Formula & Case & Theory & Remark & Vertical trap level above E_V of InP, charge state +3 → +2 [eV] & Relaxation energy after the vertical transition from charge +3 to +2 [eV] & Vertical trap level above E_V of InP, charge state +2 → +3 [eV] & Relaxation energy after the vertical transition from charge +2 to +3 [eV] & ΔQ = (Σ m_i ΔR_i²)^½ between charge states +3 and +2 [amu^½ Å] \\
\hline
In vacancy near the interface of Al2O3 on In-terminated InP(001) & InP side of interface 1 (upper cation-terminated (001) face, against Al2O3), 1.2 Å deep, coordinated by 2 O + 2 P & HSE06 & one site in one model; a metastable level; the defect moves or rebonds away from this site; a charge may be bound only by the small cell; this method missed its lab check & 1.43 & 0.71 & 0.07 & 0.64 & 8.5 \\